Within r2SCAN+rVV10, monoclinic Cu2Ga2Te3S [C2, monoclinic] (300 K) is found to have a cubic forces at classical thermal displacements percent of harmonic of 21, a four phonon percent of heat carrying phonons scattering of 14 and a tunnelling percent of conductivity of 1.
Within r2SCAN+U+rVV10, hexagonal CsMnBr3 [P63/mmc, hexagonal] (300 K) is found to have a cubic forces at classical thermal displacements percent of harmonic of 26, a four phonon percent of heat carrying phonons scattering of 21 and a tunnelling percent of conductivity of 15.